Calculated properties

[r²SCAN] N on O's site with added H near the interface of amorphous SiO2 on β-Ga2O3(-201), at a depth of 3.1 Å inside the β-Ga2O3, measured from interface 1 (remark: one site in one model; not checked against measurements): binding energy (positive if bound) relative to interstitial H 5.2 Å into the β-Ga2O3 (Fermi level at mid-gap of β-Ga2O3) = 0.69 eV, binding energy (positive if bound) relative to interstitial H 5.2 Å into the β-Ga2O3 (Fermi level at the CBM of β-Ga2O3) = 0.69 eV